Calculated properties

CrNi6Sb (P4/mmm) was studied in MACE-MPA-0 (machine-learned potential), where its volume equals 12.1 Å³ per atom.